r2SCAN gives orthorhombic SrNiC2 (space group Amm2, No. 38) (evaluated at temperature T = 600 K) a frequency below which heat is carried in 100 nm grains (50%) of 106 cm-1 and a frequency below which heat is carried in 100 nm grains (90%) of 239 cm-1.
r2SCAN predicts that Mg3PtO2(BO3)2 (space group C2/m) has an isochoric specific heat at 298 K of 0.536 J/(g K).
r²SCAN with spin–orbit coupling predicts that tetragonal titanium diantimonide (space group I4/mcm, No. 140) (remark: The undoped crystal's own electrons and holes change the coefficient by 10 μV/K or more up to 10²¹ per cm³ at 300 K, up to 10²¹ at 600 K and up to 10²¹ at 900 K, and the second set's often at heavier doping and lower temperature too. Those values, of which some even have their sign reversed, hang on the overlap, and on giving electrons and holes the same relaxation time. HSE06 gives these bands no gap) has a undoped conductivity over relaxation time (300 K) of 48 ×10¹⁸ per Ω m s, a undoped conductivity over relaxation time (600 K) of 52 ×10¹⁸ per Ω m s and a undoped conductivity over relaxation time (900 K) of 62 ×10¹⁸ per Ω m s.
HSE06 with spin–orbit coupling predicts that p-type transport in orthorhombic La3BiO7 (space group Cmcm, No. 63) has a highest power factor over relaxation time (300 K) of 8.0 ×10¹⁰ W/(m K² s), a highest power factor over relaxation time (600 K) of 18 ×10¹⁰ W/(m K² s) and a highest power factor over relaxation time (900 K) of 22 ×10¹⁰ W/(m K² s).